Calculated properties

Compound, Space group, System, Method, Remark, Electron effective mass m* [mₑ], expt.
Pb2HfTiO6 (lead hafnium titanium oxide), P4/mmm, -, DFT-LDA, doubtful, 0.73, -
CdSnGe2O7, C2, uniaxial strain ε = +1% along [100], LAK, -, 0.28, -
Sc7InN8, P2/m, at 3 GPa, DFT (PBE), doubtful, 0.26, -
Cd2Zn6S6TeSe, Pm, -, DFT (PBE), -, 0.14, -
NaPF6 (sodium hexafluorophosphate), Fm-3m, -, GLLB-SC, "doubtful: the pseudopotential, basis or grid may have caused an error", 0.77, -
Li16Ta2P8O, R-3, -, DFT (PBEsol), -, 0.54, -
W3MoTe8 (tungsten molybdenum telluride), P-6m2, -, rev-vdW-DF2, -, 0.46, -
cubic double perovskite Sr2GaSbO6, -, -, WC, -, 0.20, -
Pb2ZrSnO6 (lead zirconium tin oxide), Pmm2, uniaxial strain ε = -0.75% along [100], r2SCAN meta-GGA, -, 0.36, -
Y2AlBN4, Cm, P = 10 GPa, r2SCAN meta-GGA, -, 0.45, -
CrGaO3, R32, +2.25% biaxial strain in the (0001) plane, DFT (PBE), -, 2.90, -
Ge3Si7, Cm, -, GFN1-xTB (tight binding), doubtful, 0.36, -
NaLiCo2O4, P2/m, -, DFT (PBE), -, 1.68, -
Au6CdZrSe6 (gold cadmium zirconium selenide), R3, -, DFT (PBE), -, 0.22, -
GeSi7, I-42m, in the SnSi7 lattice, DFT (PBEsol), -, 0.33, -
Sc2Ge2Te5, P-3m1, -, DFT (PBEsol), -, 0.50, -
Mg3PbF8 (magnesium lead fluoride), Cmmm, -, PBE+D3, doubtful, 1.07, -
Y2ScAlO6, P4/mmm, -, DFT (PBE), -, 0.50, -
In8SnSiO16, P-1, at 6 GPa, TPSS, -, 0.22, -
bronze-phase titanium dioxide, -, uniaxial strain ε = +2.4% along [001], AM05, -, 1.77, "unstrained TiO2 (anatase, I41/amd): electron mass 1 m_e (smallest effective mass, slightly oxygen-deficient)"
AlBN2, Pmm2, -, GLLB-SC, -, 0.50, -
Sn2PtS5Se, -, isolated sheet, DFT (PBE), doubtful, 0.87, -
β-Ge3N4, P63/m, "+3% uniaxial strain along [0001], other dimensions held", DFT (PBE), -, 0.19, -
CuInP2Se6 (CIPSe), -, "isolated sheet, uniaxially strained by +1% along a shortest lattice vector", DFT (PBEsol), -, 0.16, -
Sc2GaAlO6 (scandium gallium aluminum oxide), R3, P = 10 GPa, DFT (PBE), doubtful, 3.04, -
Pb4S2SeTe, P3m1, -, r2SCAN meta-GGA, -, 0.24, -
K3TaNb2O9 (potassium tantalum niobium oxide), Cmmm, uniaxial strain ε = +1% along [010], DFT (PBEsol), -, 0.39, -
KH3F4, R-3c, uniaxial strain ε = +4.5% along [1-100], DFT (PBE), -, 0.61, -
Ca2AsCl, P3m1, -, r2SCAN meta-GGA, doubtful, 0.37, -
Li2SrGeS4, I-42m, "+1.6% biaxial strain in the (001) plane, other dimensions held", DFT-LDA, -, 0.42, -
K2SnCl6, P21/c, -, DFT (PBEsol), -, 0.74, -
B4AlNP4, R3m, -, r2SCAN meta-GGA, -, 0.36, -